With ωB97X-D3(BJ), we obtain for gaseous FCN⁺ (doublet, cation of: cyanogen fluoride) a Hirshfeld atomic charge of F of 0.25 e, a Hirshfeld atomic charge of C of 0.55 e, a Hirshfeld atomic charge of N of 0.20 e, a Hirshfeld spin population on the F atom of 0.10, a Hirshfeld spin population on the C atom of 0.27 and a Hirshfeld spin population on the N atom of 0.63. Calculations on gaseous CH3CHF⁻ (singlet, anion of: 1-fluoroethyl radical) with ωB97X-D3(BJ) yield a Hirshfeld atomic charge of F of -0.28 e, a Hirshfeld fragment charge q(CH) of -0.48 e and a Hirshfeld fragment charge q(CH₃) of -0.24 e.